{"compound": "CrW₂", "space_group": "I4/mmm", "system": "(110) slab, 10.8 Å film", "method": "HSE06", "calculated band gap [eV]": 0.00}
{"compound": "NiSrSi₃", "space_group": "I4mm", "system": "(100) slab, 8.3 Å film", "method": "MGGAC", "calculated band gap [eV]": 0.00}
{"compound": "In₃Rh₄Sc", "space_group": "C2/m", "method": "GGA-PBEsol", "calculated band gap [eV]": 0.00}
{"compound": "SnTiSe₂Te₂", "space_group": "P2/m", "system": "two-dimensional crystal, 1 layer", "method": "r²SCAN+rVV10", "calculated band gap [eV]": 0.00}
{"compound": "SnWS₃Se", "space_group": "Imm2", "system": "(110) slab, 15.3 Å film", "method": "HSE06", "calculated band gap [eV]": 0.00}
{"compound": "Ga₄AgCa", "space_group": "C2/m", "system": "(110) slab, 10.2 Å film", "method": "HSE06", "calculated band gap [eV]": 0.00}
{"compound": "VMoS₃Se", "space_group": "Cm", "system": "two-dimensional crystal, 1 layer", "method": "HSEsol", "calculated band gap [eV]": 0.00}
{"compound": "In₃HfSc₂", "space_group": "P4/mmm", "system": "(101) slab, 9.2 Å film", "method": "HSE06", "calculated band gap [eV]": 0.00}